Simulation summary

Pd2Pt4Ag (space group C2/m)
functional: DFT (r2SCAN)
plasma frequency: 3.94 eV
rms band velocity at the Fermi level: 2.57 ×10⁵ m/s
product of resistivity and mean free path: 10.3 ×10⁻¹⁶ Ω m²
minimum plasma energy ħω_p: 3.47 eV
ħω_p (max): 4.17 eV
ρλ product along the best axis: 8.87 ×10⁻¹⁶ Ω m²